r2SCAN+rVV10 predicts that C₈H₆Br₄ in #2 has a mean Bader charge on carbon atoms of -0.02 e, a mean Bader charge on hydrogen atoms of 0.10 e and a mean Bader charge on bromine atoms of -0.11 e.
r2SCAN gives Sc₁₀As₃Se₃ in #189 a mean Bader charge on scandium atoms of 1.19 e, a mean Bader charge on arsenic atoms of -2.18 e and a mean Bader charge on selenium atoms of -1.78 e.
r2SCAN+rVV10 predicts that Cs₃Sc₂CrSe₆ in #12 has a mean Bader charge on cesium atoms of 0.76 e, a mean Bader charge on scandium atoms of 1.82 e, a mean Bader charge on chromium atoms of 1.31 e and a mean Bader charge on selenium atoms of -1.20 e.
r2SCAN predicts that Na₅GaSn₂ in #11 has a mean Bader charge on sodium atoms of 0.78 e, a mean Bader charge on gallium atoms of -0.65 e and a mean Bader charge on tin atoms of -1.63 e.